| crystal | system | method | remark | ETS − E(gas-phase reactant) [eV] |
|---|---|---|---|---|
| AlH(CH3)2* → AlH(CH3)* + CH3* on the (110) face of IrAl, Al/Ir-terminated, with 7.8 CH3 nm⁻² preadsorbed | 1.02 nm² of surface per periodic cell | optB88-vdW//rev-vdW-DF2 | the same calculation in rev-vdW-DF2 missed its lab check on clean surfaces' barriers; the saddle has no imaginary mode on a rigid slab; the surface itself rearranges; the layer rearranges into a higher form than its reference, and a lower one may exist; any barrier to entering the layer is left out | 1.06 |
| reaction Rh(EtCp)(cod)* → Rh(cyclo[CCH2CH2CHCHCH2CH2CH])(EtCp)* + H* on Rh(100) | cod: 1,5-cyclooctadiene | rev-vdW-DF2 | this method missed its lab check; the path may rise further; only an estimate, as no saddle converged; further bonds break past the saddle | -1.85 |